First-principles data

r2SCAN+rVV10 run on monoclinic SnK2Br6 finished: density = 3.90 g/cm³, energy above competing phases = -70 meV/atom, cohesive energy = 2.94 eV/atom; vs observed: SnK2Br6 (phase not stated): density 3.783 g/cm³
DFT-r2SCAN run on YScSi2O7 (C2) finished: density = 3.75 g/cm³, energy above competing phases = -1 meV/atom, cohesive energy = 6.87 eV/atom
r2SCAN+U run on CoSiAs2O6 (Ima2, No. 46) finished: density = 3.51 g/cm³, energy above competing phases = 70 meV/atom
DFT-r2SCAN run on elpasolite Cs2NaScF6 (Fm-3m) finished: density = 4.33 g/cm³, energy above competing phases = -49 meV/atom, cohesive energy = 4.76 eV/atom
r2SCAN+U run on CoFeSiO4 (Imma) finished: density = 4.98 g/cm³, energy above competing phases = 15 meV/atom
DFT-PBE run on MnGdRbF6 (P-3, No. 147) finished: density = 5.03 g/cm³, energy above competing phases = 50 meV/atom, cohesive energy = 4.88 eV/atom
DFT-PBE run on Ag3TlTe2 (Pm, No. 6) finished: density = 7.15 g/cm³, cohesive energy = 2.51 eV/atom
DFT-r2SCAN run on TlLiO2 (R-3m, No. 166) finished: density = 8.49 g/cm³, cohesive energy = 3.57 eV/atom
r2SCAN+U run on Fe4LuBaO7 (P1, No. 1) finished: density = 6.07 g/cm³
DFT-r2SCAN run on Pt2CuCd (P4/mmm) finished: density = 15.38 g/cm³, energy above competing phases = 40 meV/atom, cohesive energy = 4.34 eV/atom, states at Fermi level = 0.35 per eV per atom
DFT-r2SCAN run on BiNi9 (I4/mmm, No. 139) finished: density = 9.54 g/cm³, energy above competing phases = 29 meV/atom, cohesive energy = 4.39 eV/atom, states at Fermi level = 1.17 per eV per atom
DFT-r2SCAN run on IrOs3Gd2 (P63/mmc, No. 194) finished: density = 16.47 g/cm³, energy above competing phases = -14 meV/atom, cohesive energy = 7.00 eV/atom, states at Fermi level = 0.71 per eV per atom